r2SCAN meta-GGA gives monoclinic Ga3Al3As2Sb4 [No. 8] (-1.6% biaxial strain in the (100) plane) a mean atomic volume of 26.3 Å^3/atom.